First-principles data

Mn₃Fe intermetallic (space group Immm, no. 71), (001) slab, sites: 1 / RPA, on RPBE's structures / adsorption energy ΔE_ads of H at the random-phase approximation (RPA) level: -0.67 eV / CO adsorption energy E_ads calculated within the random-phase approximation (RPA): -1.38 eV / RPA adsorption energy of H relative to that of CO: 0.71 eV
NiAs-type PtBi (space group P63/mmc), (11-20) surface / RPA, on RPBE's structures / adsorption energy ΔE_ads of H at the random-phase approximation (RPA) level: -0.31 eV
ordered Hf₀.₂₅Zr₀.₇₅N (201) surface (space group Cmmm, no. 65), sites: 1 / RPA, on RPBE's structures / adsorption energy ΔE_ads of H at the random-phase approximation (RPA) level: -0.29 eV / adsorption energy ΔE_ads of Cl at the random-phase approximation (RPA) level: -2.39 eV / adsorption energy difference (H minus Cl) in the random phase approximation: 2.10 eV
Ni3InN (space group Pm-3m), (100) surface, sites: 1 / RPA, on RPBE's structures / adsorption energy ΔE_ads of H at the random-phase approximation (RPA) level: -0.06 eV
hcp Tc (0001) surface / RPA, on RPBE's structures / adsorption energy ΔE_ads of H at the random-phase approximation (RPA) level: -0.73 eV / CO adsorption energy E_ads calculated within the random-phase approximation (RPA): -1.33 eV / RPA adsorption energy of H relative to that of CO: 0.61 eV
Ta₂GaC MAX phase (0001) surface (space group P6₃/mmc, no. 194), sites: 1 / RPA, on RPBE's structures / adsorption energy ΔE_ads of H at the random-phase approximation (RPA) level: -1.10 eV
L12 TiCo3 (space group Pm-3m), (111) surface, sites: 1 / RPA, on RPBE's structures / adsorption energy ΔE_ads of H at the random-phase approximation (RPA) level: -0.62 eV / CO adsorption energy E_ads calculated within the random-phase approximation (RPA): -1.03 eV / RPA adsorption energy of H relative to that of CO: 0.41 eV
La₃Pd₂Cu₃ intermetallic (space group Cmcm, no. 63), (001) slab / RPA, on RPBE's structures / adsorption energy ΔE_ads of H at the random-phase approximation (RPA) level: -0.62 eV
perovskite SrIrO₃ (010) surface, sites: 1 / RPA, on RPBE's structures / adsorption energy ΔE_ads of H at the random-phase approximation (RPA) level: -0.90 eV
Rh₃AuZn₄ intermetallic (space group Pmmm, no. 47), (001) slab / RPA, on RPBE's structures / adsorption energy ΔE_ads of H at the random-phase approximation (RPA) level: -0.58 eV / CO adsorption energy E_ads calculated within the random-phase approximation (RPA): -1.63 eV / RPA adsorption energy of H relative to that of CO: 1.05 eV
SrCoB (strontium cobalt boride) (space group P4/nmm, no. 129), (001) slab, sites: 1 / RPA, on RPBE's structures / adsorption energy ΔE_ads of H at the random-phase approximation (RPA) level: -0.83 eV
chalcopyrite-type ZnGeP₂ (110) surface, sites: 1 / the study of adsorption in the RPA (on RPBE's orbitals and r2SCAN+rVV10's structures) / adsorption energy ΔE_ads of H at the random-phase approximation (RPA) level: -0.07 eV
TiAuAl2 (space group P4/mmm), (111) surface, sites: 1 / RPA, on RPBE's structures / adsorption energy ΔE_ads of H at the random-phase approximation (RPA) level: -0.38 eV / OH adsorption energy E_ads calculated within the random-phase approximation (RPA): -1.59 eV / RPA adsorption energy of H relative to that of OH: 1.21 eV
LiPd₅Cu₂ intermetallic (space group I4/mmm, no. 139), (101) slab / RPA, on RPBE's structures / adsorption energy ΔE_ads of H at the random-phase approximation (RPA) level: -0.57 eV / CO adsorption energy E_ads calculated within the random-phase approximation (RPA): -1.30 eV / RPA adsorption energy of H relative to that of CO: 0.73 eV
N1 O1 Ti3 (131) surface (space group C2/m, no. 12), sites: 1 / RPA, on RPBE's structures / adsorption energy ΔE_ads of H at the random-phase approximation (RPA) level: -0.65 eV
Ni₂PtGa intermetallic (space group P4/mmm, no. 123), (111) slab / RPA, on RPBE's structures / adsorption energy ΔE_ads of H at the random-phase approximation (RPA) level: -0.54 eV